With r²SCAN, we obtain for Sr2Lu2O5 (No. 55) a density of 7.41 g/cm³, an energy above competing phases of 87 meV/atom and a cohesive energy of 6.34 eV/atom.
Calculations on ScInN (No. 156) with r²SCAN yield a density of 5.73 g/cm³, a cohesive energy of 4.83 eV/atom and a states at Fermi level of 0.196 per eV per atom.